First-principles data

When In2PAs in R-3m is calculated with DFT (PBE), the density of states within about 0.2 eV of the Fermi level is 0.560 states/eV per atom and the mean Fermi velocity is 6.649 10⁵ m/s.
We ran WC on tetragonal PbCdS2 in #123 and found that its density of states within about 0.2 eV of the Fermi level is 0.141 states/eV per atom.
When orthorhombic NiCu in #65 (at 3 GPa) is calculated with DFT (PBE) (remark: doubtful), the density of states within about 0.2 eV of the Fermi level is 0.892 states/eV per atom.
When monoclinic Zn2PbBi in #6 is calculated with WC, the density of states within about 0.2 eV of the Fermi level is 0.414 states/eV per atom and the mean Fermi velocity is 9.384 10⁵ m/s.
When trigonal ZrNb2N3 in #164 (at 2 GPa) is calculated with DFT (PBEsol), the density of states within about 0.2 eV of the Fermi level is 0.401 states/eV per atom.
When tetragonal Sr2NbTiO6 in #123 is calculated with r2SCAN meta-GGA, the density of states within about 0.2 eV of the Fermi level is 0.204 states/eV per atom.
When orthorhombic LiSn3O4 in #65 (at 20 GPa) is calculated with AM05, the density of states within about 0.2 eV of the Fermi level is 0.256 states/eV per atom.
When MnFePtCo5 in Pmmm is calculated with DFT (PBE), the density of states within about 0.2 eV of the Fermi level is 1.195 states/eV per atom, the spin polarisation near the Fermi level is -43.00 % and the largest spin moment on one atom is 3.061 μB.
When orthorhombic Ni2InSb in #31 (+1.5% uniaxial strain along [010]) is calculated with DFT (PBE), the density of states within about 0.2 eV of the Fermi level is 0.401 states/eV per atom.
When tetragonal EuNi2As2 in #139 is calculated with PW91 (remark: doubtful), the density of states within about 0.2 eV of the Fermi level is 0.900 states/eV per atom and the spin polarisation near the Fermi level is 43.86 %.
When monoclinic Ni4SiGe3 in #6 (+2% uniaxial strain along [001], other dimensions held) is calculated with AM05, the density of states within about 0.2 eV of the Fermi level is 0.318 states/eV per atom.
When orthorhombic NbMo5IrPt in #25 is calculated with revPBE, the density of states within about 0.2 eV of the Fermi level is 1.206 states/eV per atom.
When trigonal HgSiN2 in #156 (-2.4% biaxial strain in the (11-20) plane) is calculated with DFT (PBEsol) (remark: doubtful), the density of states within about 0.2 eV of the Fermi level is 0.056 states/eV per atom.
When cubic Si4C3Ge in #215 is calculated with r2SCAN meta-GGA (remark: doubtful), the density of states within about 0.2 eV of the Fermi level is 0.079 states/eV per atom.
When monoclinic NbMoPt2 in #6 (-1% biaxial strain in the (001) plane) is calculated with LAK, the density of states within about 0.2 eV of the Fermi level is 0.818 states/eV per atom.
When SnGe in P63/mmc is calculated with DFT (PBEsol), the density of states within about 0.2 eV of the Fermi level is 0.506 states/eV per atom and the energy relative to the I-4m2 structure is 42.56 meV/atom.
When orthorhombic Au4CuIn2Sn in #25 is calculated with revPBE (remark: doubtful: the k-mesh, or the interpolation on it, may be too coarse), the density of states within about 0.2 eV of the Fermi level is 0.339 states/eV per atom.
When HgSnN2 in R3m (+2.4% uniaxial strain along [11-20]) is calculated with DFT (PBEsol), the density of states within about 0.2 eV of the Fermi level is 0.235 states/eV per atom, the mean Fermi velocity is 1.835 10⁵ m/s, the energy relative to the unstrained cell is 1.783 meV/atom and the uniaxial stress, positive in tension is 1.623 GPa.
We ran DFT (PBEsol) on hexagonal MnSe in #194 (remark: not the ground state) and found that its density of states within about 0.2 eV of the Fermi level is 0.789 states/eV per atom, its mean Fermi velocity is 3.854 10⁵ m/s, its spin polarisation near the Fermi level is -8.74 % and its largest spin moment on one atom is 3.609 μB.
When D022 VPd3 in #139 (-1.2% biaxial strain in the (001) plane) is calculated with DFT (PBE), the density of states within about 0.2 eV of the Fermi level is 0.814 states/eV per atom, the mean Fermi velocity is 3.072 10⁵ m/s, the spin polarisation near the Fermi level is 24.55 % and the largest spin moment on one atom is 0.430 μB.
When rhombohedral Zn5Pb in #155 is calculated with revPBE, the density of states within about 0.2 eV of the Fermi level is 0.251 states/eV per atom.
When cubic V4P in #221 is calculated with DFT-LDA (remark: doubtful), the density of states within about 0.2 eV of the Fermi level is 1.637 states/eV per atom.
We ran DFT-LDA on NiSi in P213 (on the lattice of IrSi) and found that its density of states within about 0.2 eV of the Fermi level is 0.403 states/eV per atom.
We ran WC on cubic Fe in #225 and found that its density of states within about 0.2 eV of the Fermi level is 1.609 states/eV per atom and its mean Fermi velocity is 3.787 10⁵ m/s.